{"formula": "lithium-doped ZrO₂, monoclinic P21/c polymorph, 6.25% cation-site substitution, 4.69% of O sites vacant as compensation", "case": "cell and ions relaxed to zero stress, single Zr₃₀Li₂O₆₁ SQS cell", "xc": "r2SCAN+rVV10", "mean Bader charge of Li [e]": 0.91, "mean Bader charge of Zr [e]": 2.67, "mean Bader charge of O [e]": -1.34}